Simulation summary

FeBiSr₂O₆ in R32 by r2SCAN+U => density 6.65 g/cm³, energy above competing phases 28 meV/atom
Pb₄SbS₅ in R3̄m by r2SCAN+rVV10 => magnetic moment 0.0 μB/atom
SnNiLu₂ in Fm3̄m by DFT-r2SCAN => volume 21 Å³/atom
Fe₂SeI₄ in C2 by DFT-PBE => lead of the best altermagnetic order over the best other 3.7 meV per magnetic atom, mean altermagnetic splitting 0.059 eV, largest altermagnetic splitting 0.37 eV
MgNaP in P4/nmm by DFT-PBE => magnetic moment 0.0 μB/atom
Sr4PtBi2 in I-42d by DFT-PBE => density 6.48 g/cm³, energy above competing phases 54 meV/atom, cohesive energy 3.26 eV/atom
Föppl-structure Li₂O₂ by r2SCAN+rVV10 => density 2.42 g/cm³, energy above competing phases -45 meV/atom, cohesive energy 3.80 eV/atom [measured: density = 2.297 g/cm³]
PdAgK₂Cl₆ in P4/mnc by HSEsol => largest atomic moment 0.49 μB, magnetisation 0.04 T